Calculated properties

According to DFT (r2SCAN), the (001) face of CGa2Nb3 in P4132 (3.5 Å film) has a work function φ of 3.83 eV.
According to PET-OMAD-S (machine-learned potential), AgGaMgPt in F-43m has an atomic volume of 15.6 Å3/atom.
According to optB86b-vdW, barium replacing calcium in ordered Sr0.5Ca0.5N2 in C2 (11.1% Ba) has an electronic density of states near the Fermi level (within about 0.4 eV) of 0.472 states/eV per atom.
According to HSE06+D3(BJ), a freestanding sheet of Nb3Se2 in I4/mmm (3 layers) has a calculated Eg of 0.00 eV.